Computed values

Calculations on pyridine adsorbed on fluorinated bixbyite Y2O3(111), with 9.3 F per nm² (coverage 0.52 per nm², intact) with r²SCAN+rVV10 (remark: not checked against measurements; one of several forms of this termination) yield a binding energy to the surface (negative if bound) of -1.13 eV.
With r²SCAN+rVV10, we obtain for the band of the bend of OH bonded to Si (the higher in wavenumber of 2 such; one mode per cell) at the reacting site before the step O-H* + SiMe3Cl → O-SiMe3* + HCl on amorphous SiO₂ with a surface OH density of 4.1 nm⁻² (cell covering 1.5 square nanometres) (remark: not checked against measurements; one small patch, and a learned potential made the glass) a surface-normal component of the infrared intensity per cell of 8.9 km/mol.
Calculations on the surface step Al(C₂H₅)I₂* → AlI₂* + C₂H₅* on Al-terminated ZrAl₃(110) with the D0₂₃ structure with RPBE//rev-vdW-DF2 (remark: this method puts whole depositions too far uphill) yield a reaction energy for separately adsorbed reactants and products of -0.02 eV.
With PBEsol on r²SCAN+rVV10 geometries, we obtain for an unsupported (110) slab of rutile TiO₂ (space group P42/mnm) containing 6 cation layers (p(2×1), clean surfaces, 1 substitutional Al at Ti sites with 1 F at O sites per 38 Å² cell, dopants in the surface cation layer) (remark: the same calculation in r2SCAN+rVV10 missed its lab check) a segregation energy E_seg relative to the slab centre (negative = favourable) of -0.113 eV per Al.